MoWB4 (space group P-3m1), point defect v_B^× (site 4 of 4), 48-atom supercell; PBEsol; average outward displacement of the defect's nearest neighbors: -0.081 Å; largest displacement magnitude among host-lattice atoms: 0.081 Å
ZrHf3S8 (space group P-3m1), point defect v_S^× (site 2 of 4), 36-atom supercell; rVV10; average outward displacement of the defect's nearest neighbors: 0.320 Å; largest displacement magnitude among host-lattice atoms: 0.341 Å
BiSnSbTe4 (space group R3m), point defect Bi_Te^× (next to 3 Bi), 28-atom supercell; rev-vdW-DF2; average outward displacement of the defect's nearest neighbors: -0.107 Å; largest displacement magnitude among host-lattice atoms: 0.122 Å
ZnMgSi2N4 (space group Pc), point defect v_Si^× (site 2 of 2), 32-atom supercell; PBE; average outward displacement of the defect's nearest neighbors: 0.238 Å; largest displacement magnitude among host-lattice atoms: 0.279 Å
Hf2Zr3N5 (space group C2/m), neutral Hf vacancy, 30-atom cell; r²SCAN; average outward displacement of the defect's nearest neighbors: 0.131 Å; largest displacement magnitude among host-lattice atoms: 0.144 Å
PtRu2 (space group R32), point defect v_Ru^× (next to 4 Pt and 8 Ru), 24-atom supercell; r²SCAN; average outward displacement of the defect's nearest neighbors: -0.015 Å; largest displacement magnitude among host-lattice atoms: 0.073 Å
TlBiSeTe (space group R3m), neutral Te-on-Se antisite, 28-atom cell; LDA; average outward displacement of the defect's nearest neighbors: 0.118 Å; largest displacement magnitude among host-lattice atoms: 0.181 Å
YScInN3 (space group P3m1), neutral In-on-Sc antisite, 24-atom cell; PBEsol; average outward displacement of the defect's nearest neighbors: 0.051 Å; largest displacement magnitude among host-lattice atoms: 0.068 Å